Computed values

HfSi4C5 in I-4 was studied in HSE06@PBE, where its calculated smallest direct gap equals 2.730 eV.